Computed values

DFT-PBEsol predicts that randomly located palladium vacancy defects (V_Pd) in palladium monosilicide (space group Pnma, no. 62) (defect-to-lattice-site ratio 6.2:100, corresponding to 12% of the palladium positions) (remark: a cell changed shape, which a film might not allow) has a typical Pd–Pd NN distance of 2.85 Å, a typical distance d(Pd–Si) to the closest Si atom of 2.42 Å and a typical Si–Si NN distance of 2.68 Å. DFT-PBEsol gives atomic site-swapping disorder in Pd2Al3 (space group P-3m1, no. 164) (long-range order parameter S = 0.00, with 1 fully ordered and 0 fully disordered) (remark: the lattice partly rebuilt itself on relaxing; a cell changed shape, which a film might not allow; not fully relaxed) a typical Pd–Pd NN distance of 2.78 Å, a typical distance d(Pd–Al) to the closest Al atom of 2.48 Å and a typical Al–Al NN distance of 2.69 Å.